With r2SCAN, we obtain for an extra F atom in amorphous Ta36Si14N50 (mean over cells, at the highest saddle of the easiest endless path) (remark: a learned potential made the glass) a distance from F to the nearest host atom of 1.99 Å and a coordination number of F of 4.3.
With r2SCAN, we obtain for a single F atom inserted into amorphous Ti$_{35}$Si$_{22}$N$_{43}$ (mean over cells, at the highest saddle of the easiest endless path) (remark: a learned potential made the glass) a distance from F to the nearest host atom of 1.84 Å and a coordination number of F of 2.7.